Simulation summary

We ran DFT (PBE) on cubic K2AgInCl6 (space group Fm-3m) and found that its polycrystalline shear modulus in the Voigt-Reuss-Hill approximation is 6.55 GPa, its Hill-averaged Young's modulus is 18.18 GPa, its elastic constant C11 is 42.47 GPa, its elastic constant C12 is 19.01 GPa and its elastic constant C44 is 4.35 GPa.

When tetragonal ordered InSb0.5As0.5 (space group P-4m2) is calculated with DFT (PBEsol), the polycrystalline shear modulus in the Voigt-Reuss-Hill approximation is 21.86 GPa, the Hill-averaged Young's modulus is 56.75 GPa, the elastic constant C11 is 80.30 GPa, the elastic constant C12 is 23.60 GPa, the elastic constant C13 is 36.95 GPa and the elastic constant C33 is 66.47 GPa.